Computed values

With PBEsol on r2SCAN+rVV10 geometries, we obtain for a free-standing (101) slab of nonpolar orthorhombic (Pbcn) ZrO<sub>2</sub> with 7 cation layers (clean slab, indexed to a 5.0 × 5.6 × 5.2 Å bulk cell) (remark: not checked against measurements; the Pbcn crystal isn't quite a minimum) a surface energy (mean of both faces) of 1.40 J/m2, an energy relative to the bulk monoclinic (P21/c) phase of 666.8 meV per cation and a magnitude of the difference between its faces' vacuum levels of 0.55 eV.
Calculations on a substitutional lithium impurity at the gallium site (Li<sub>Ga</sub>) in monoclinic gallium oxide (-2 charge state, on the gallium site with 6 oxygen neighbors between 1.94 and 2.07 Å) with r2SCAN (remark: such values missed their lab check, which had only other elements) yield an initial-state Ga 2p binding-energy shift from the perfect crystal (mean over 2 atoms 3.0 Å from the defect's centre) of -0.98 eV, an initial-state Ga 2p binding-energy shift from the perfect crystal (mean over 2 atoms 3.1 Å from the defect's centre, the lower in value of 2 sorts there) of -0.91 eV, an initial-state Ga 2p binding-energy shift from the perfect crystal (one atom 3.1 Å from the defect's centre, the higher in value of 2 sorts there) of -0.76 eV, an initial-state Ga 2p binding-energy shift from the perfect crystal (mean over 2 atoms 3.2 Å from the defect's centre) of -0.86 eV and an initial-state Ga 2p binding-energy shift from the perfect crystal (mean over 2 atoms 3.3 Å from the defect's centre) of -0.86 eV.
With DD-RSH-CAM, we obtain for a substitutional tin impurity at the selenium site (Sn<sub>Se</sub>) in 2H-tungsten diselenide a lowest stable charge of -2 e.
With HSE06 ΔSCF on r2SCAN geometries, we obtain for the nearest metal to an H on metal at an O vacancy holding one H (charge -1; with two electrons trapped on metals) in amorphous oxide with a metal composition of In:Ga:Zn = 1:3:6 (remark: not checked against measurements; a learned potential made the glass; some sites may ionize in a larger cell; most sites are probably less stable than at charge +1) a scatter (1σ) of the core-level Ga 2p binding-energy shift (over 6 sites where that is Ga) of 0.29 eV.
With r2SCAN, we obtain for an O atom (neighbours Zn at 1.87 Å (which has 4 O), Zn at 1.94 Å (4 O), In at 2.03 Å (5 O)) in a-InGaZnO<sub>4</sub> obtained at a quenching rate of 270 K ps⁻¹ (quenched structure 3, no defects) (remark: not checked against measurements; a learned potential made the glass) an initial-state O 1s binding-energy shift (relative to its element's mean in the defect-free film) of -1.14 eV.
Calculations on a complex of the hydrogen interstitial and a substitutional nitrogen dopant (H<sub>i</sub>–N<sub>C</sub>) in C (carbon) [Fd-3m] (S = 1/2 center, net charge +1, symmetry ~C3v) with DD-PBE0 on HSE06 geometries yield a net spin on all the C atoms of 0.65 electrons, a net spin on all the H atoms of 0.13 electrons and a net spin on all the N atoms of 0.22 electrons.
With optB88-vdW//rev-vdW-DF2, we obtain for Mo(CH<sub>3</sub>)Cl<sub>4</sub> adsorbed on the Mo (321) facet (remark: the same calculation in rev-vdW-DF2 missed its lab check; some starts fell apart, so it may be short-lived) a formation energy (against Mo(s), CH4(g), HCl(g) and H2(g)) of -5.94 eV.
Calculations on a substitutional zinc impurity at the carbon site (Zn<sub>C</sub>) in 3C-silicon carbide (defect conc. 1E20/cm3, q = +1, 3 unpaired e⁻, excl. free-carrier scattering) with HSE06 (partly with r2SCAN force constants) + T-matrix and Boltzmann transport (remark: the same calculation in r2SCAN missed its lab check on dopants that give free carriers; the defect's scattering is probably a little low; leaves out scattering by the defect's spin or reorientation; may not be converged in the phonon mesh; from a small supercell, whose images affect the defect strongly) yield a lattice thermal conductivity at 300 K (free paths limited by boundaries to 20 nm) of 29.4 W/(m K), a lattice thermal conductivity at 300 K (free paths limited by boundaries to 100 nm) of 63.0 W/(m K) and a lattice thermal conductivity at 300 K (free paths limited by boundaries to 1000 nm) of 102 W/(m K).
Calculations on AlCl3 on the hydroxylated (111) surface of cubic bixbyite In2O3, 3.4 bridging OH nm⁻² (coverage 0.56 per nm², intact) with r2SCAN+rVV10 (remark: at best metastable, as a reacted form is lower in r2SCAN+rVV10) yield a shortest bond from adsorbate Cl to surface In of 2.78 Å, a shortest bond from adsorbate Al to surface O of 1.76 Å, a shortest hydrogen bond (O-H···Cl, from the surface's H to the acceptor) of 2.24 Å and a largest change in Al-Cl bond length on adsorption of 0.146 Å.
With transition-state theory on r2SCAN+rVV10, we obtain for the reaction Ru(EtCp)(dmpd) → C14H19Ru* + H* (by C-H scission; Ru(EtCp)(dmpd) = (2,4-dimethylpentadienyl)(ethylcyclopentadienyl)ruthenium) at a full inhibitor layer of butanethiol (bound by BuSH → C4H9S* + ½ H2; 5.7 per nm²) on bare (0001) face of ruthenium (1.57 nm² periodic slab, gas held at 10 Pa) (remark: not checked against measurements; a surface atom is drawn up, over an unknown barrier; from a constrained structure, not a true saddle; with estimated vibrations) a Arrhenius activation energy of the reaction from the adsorbed state (250 °C) of 5.04 eV, a log10 of the prefactor of the reaction from the adsorbed state in s⁻¹ (250 °C) of 14.0, a log10 of the rate constant of the reaction from the adsorbed state in s⁻¹ (250 °C) of -34.6 and a log10 of the reaction probability per collision (250 °C) of -49.4.
With DD-RSH-CAM, we obtain for a substitutional arsenic impurity at the oxygen site (As<sub>O</sub>) in Pb<sub>2</sub>ZrTiO<sub>6</sub> (PZT 50/50) [R3m] (Wyckoff site 9b, coordinated by 1 Zr, 1 Ti and 1 Pb at an average distance of 2.19 Å) (remark: an unsure finite-size correction; this method missed its lab check) a transition level above valence band (+5/-1) of 2.46 eV and a transition level below conduction band (+5/-1) of 1.92 eV.
With r2SCAN+rVV10, we obtain for Pt adatom on free-standing 1H-MoSe<sub>2</sub> monolayer with a MoSe_3 vacancy cut from the upper face, one Mo removed with three of its Se neighbours (remark: this method missed its lab check) a binding energy (at its deepest site, against the free atom, positive if bound) of 6.69 eV, an energy relative to bulk Pt (at its deepest site) of -0.58 eV and an energy relative to an adatom on the pristine sheet (at its deepest site) of -3.71 eV.
Calculations on the gas-phase dissociative electron attachment e⁻ + TiCpBr → TiBr + Cp⁻ with CCSD(T)//ωB97X-D3(BJ) (remark: not checked against measurements) yield a thermochemical threshold energy at 0 K of 3.10 eV.
With transition-state theory on optB88-vdW//r2SCAN+rVV10, we obtain for the reaction Mo(cht)(CO)3 → Mo(cht)(CO)2* + CO* (Mo(cht)(CO)3 = tricarbonyl(cycloheptatriene)molybdenum) at a full inhibitor layer of acetic acid (bound by AcOH → C2H3O2* + ½ H2; 7.4 per nm²), less one molecule per cell, on bare (110) face of tungsten (1.48 nm² periodic slab, gas held at 10 Pa) (remark: not checked against measurements; a lower path may exist; an unconfirmed saddle; with estimated vibrations) a log10 of the net rate per site in s⁻¹, ignoring competing reactions (150 °C) of -18.9, a log10 of the net rate per site in s⁻¹, ignoring competing reactions (250 °C) of -16.1 and a log10 of the net rate per site in s⁻¹, ignoring competing reactions (350 °C) of -14.2.
With optB88-vdW//rev-vdW-DF2, we obtain for the C<sub>6</sub>H<sub>6</sub> adlayer on the Si-terminated Mo<sub>5</sub>Si<sub>3</sub>(110) surface (surface cell area 1.68 nm²) (remark: not checked against measurements) a mean adsorption energy per adsorbate (negative if bound) (0.6 per nm²) of -0.60 eV, a mean adsorption energy per adsorbate (negative if bound) (1.2 per nm²) of -0.62 eV, a mean adsorption energy per adsorbate (negative if bound) (1.8 per nm²) of -0.65 eV, a mean adsorption energy per adsorbate (negative if bound) (2.4 per nm²) of -0.68 eV, a mean adsorption energy per adsorbate (negative if bound) (3.0 per nm²) of -0.59 eV and a mean adsorption energy per adsorbate (negative if bound) (3.6 per nm²) of -0.63 eV.
With ωB97M-V//r2SCAN+rVV10, we obtain for a neutral Ge atom on Si's site in H-covered Si(001)-2×1 (2.36 nm² cell) (remark: r2SCAN+rVV10 missed its lab check) a segregation energy from the ninth atomic layer to the top atomic layer (negative if favourable) of 0.11 eV, a segregation energy from the ninth atomic layer to the second atomic layer (negative if favourable) of -0.02 eV, a segregation energy from the ninth atomic layer to the third atomic layer (between the dimer rows) (negative if favourable) of -0.03 eV, a segregation energy from the ninth atomic layer to the third atomic layer (under a dimer row) (negative if favourable) of 0.03 eV, a segregation energy from the ninth atomic layer to the fourth atomic layer (between the dimer rows) (negative if favourable) of -0.03 eV and a segregation energy from the ninth atomic layer to the fourth atomic layer (under a dimer row) (negative if favourable) of 0.03 eV.
Calculations on one Kr atom in densified vitreous SiO<sub>2</sub> (at the migration bottleneck of one glass model, inside a ring with 7 Si and 7 O members, centred 1.91 Å from the nearest atom before gas insertion, tightest contact 2.63 Å from guest Kr to host O) with transition-state theory on r2SCAN+rVV10 (remark: not checked against measurements; the glass is a bond-switching model; uncertain by an order of magnitude or more; a real film may be far more permeable) yield a log10 of the permeability in mol/(m s Pa) (that cell's, dilute gas, 25 °C) of -67.1, a log10 of the permeability in mol/(m s Pa) (that cell's, dilute gas, 200 °C) of -47.7, a log10 of the permeability in mol/(m s Pa) (that cell's, dilute gas, 400 °C) of -37.9 and a log10 of the permeability in mol/(m s Pa) (that cell's, dilute gas, 900 °C) of -27.9.
With r2SCAN, we obtain for a vacancy of Nb in Nb [Im-3m] (remark: the same calculation in PBEsol missed its lab check) an isotropic principal value of the elastic dipole (positive if it expands the crystal) of -8.9 eV.
Calculations on a Cl atom (no bond to the surface; accepting 3 H bonds from N) of reacted HCl (split into Cl (with no bond to the surface) and H (on N)) on non-crystalline Si<sub>3</sub>N<sub>4</sub> functionalized with NH<sub>2</sub> at 4.3 groups/nm² and NH at 4.3 groups/nm² (at a coverage of 0.86/nm²) with HSE06 ΔSCF on r2SCAN+rVV10 geometries (remark: its lab check passed, but had no case like this; one small patch, and a learned potential made the glass; the surface is metastable, as it has a lower form; other products may be lower) yield a core-level Cl 2p3/2 binding energy (from the vacuum level of the adsorbate-free surface, calibrated to one measured line) of 200.79 eV.
Calculations on [HfF<sub>3</sub>(H<sub>2</sub>O)<sub>5</sub>]⁺(aq) (dodecahedral geometry, singlet state) with ωB97M-V/SMD//B3LYP-D4 with no outer waters (remark: a structure keeps a stray imaginary mode) yield a lowest Wiberg bond order from Hf to F of 0.63, a highest Wiberg bond order from Hf to F of 0.68, a lowest Wiberg bond order from Hf to water of 0.30 and a highest Wiberg bond order from Hf to water of 0.34.
With r2SCAN-D4/SMD//B3LYP-D4 with 12 explicit outer waters, we obtain for the aqueous-phase deprotonation reaction [Bi(OH)(H2O)5]²⁺ → [Bi(OH)2(H2O)4]⁺ + H⁺ (remark: the same calculation in ωB97M-V/SMD missed its lab check; the method's mean absolute error on like measurements is 2.6 log units) a pKa at 25 °C of 0.7.
Calculations on the gas-phase ion-pair formation e⁻ + CuF(vtms) → CuF⁻ + SiMe3(vinyl)⁺ + e⁻ (vtms: vinyltrimethylsilane) with ωB97M-V//ωB97X-D3(BJ) (remark: not checked against measurements) yield a thermochemical threshold energy at 0 K of 9.79 eV.
With r2SCAN, we obtain for a Zn atom (neighbours O at 1.89, 1.95, 2.07, 2.21 and 2.43 Å; H at 2.04 Å; nearest metal Ga at 2.81 Å; 2.04 Å from the defect) at interstitial H (charge 0; as H on metal; nearest metals Zn at 2.0 Å, Ga at 2.1 Å, Ga at 2.6 Å, Ga at 2.9 Å and Ga at 3.2 Å) in amorphous oxide with a metal composition of In:Ga:Zn = 1:4:1 (remark: a learned potential made the glass; the isotropic part lacks core polarization; this form is never the stable one in HSE06) an isotropic ⁶⁷Zn hyperfine coupling of -33.3 MHz, a principal ⁶⁷Zn hyperfine value (smallest in size) of -24.2 MHz, a principal ⁶⁷Zn hyperfine value (middle in size) of -33.4 MHz and a principal ⁶⁷Zn hyperfine value (largest in size) of -42.4 MHz.
With RPBE, we obtain for the boron interstitial (B<sub>i</sub>) in TiSi (titanium monosilicide) [Pnma] (remark: not checked against measurements) a formation energy relative to that of B's most stable site (extreme Ti-rich limit, where a native defect costs no energy) of 2.77 eV, a formation energy relative to that of B's most stable site (extreme Si-rich limit, where a native defect costs no energy) of 0.30 eV and a formation energy relative to that of B's most stable site (chemical potentials midway between their two extremes) of 1.17 eV.